Simulation summary

Within DFT-LDA, Si at the Ga position (SiGa) (site 1 of 2) in orthorhombic Al1 As4 Ga2 In1 (Pmm2) (1 in 8) (remark: doubtful: it includes the strain energy of another functional's geometry) is found to have a substitution energy of 1.25 eV.
Within PBEsol+DMFT, tetragonal Si1 Te1 V1 (P4/nmm) is found to have a largest lasting moment of a d shell in the paramagnet of 0.352 μB and a largest instantaneous moment of a d shell of 1.912 μB.
A neutral B interstitial (Bᵢ) in tetragonal Ca1 Cu2 Sr2 (P4/mbm) (30-atom cell, from the pure elements) was studied in r2SCAN+D3(BJ)-ATM, where its defect formation energy equals 0.97 eV.
Within HSEsol, trigonal Co1 Mo2 Ni2 Si4 (11-20) (P-3m1) (5.6 Å film) is found to have a work function of 4.33 eV.
Within r2SCAN+D3(BJ), Ti substituting for Y (9-fold site) in Y2I3 (C2/m) (1 in 12) is found to have a lattice constant a of 18.70 Å, a lattice constant b of 4.041 Å, a lattice constant c of 10.89 Å, a mean distance from the doped site to its 9 nearest neighbours of 3.297 Å and a change in volume per atom of -1.136 %.
Within PET-MAD-S 1.6 (machine-learned potential), tetragonal Ga1 Ge2 V5 (I4/mcm) is found to have a bulk modulus of 167 GPa.
Within HSE06 hybrid DFT, trigonal Al3 As2 Ga1 P2 (11-20) (P3m1) (3.9 Å film) is found to have a surface energy of 0.65 J/m².
A neutral Bi vacancy (VBi) (next to 1 As and 6 S) in monoclinic As1 Bi3 S3 (P2₁/m) (28-atom cell, from the pure elements) was studied in HSE06 hybrid DFT (remark: doubtful: it includes the strain energy of another functional's geometry), where its defect formation energy equals 4.46 eV.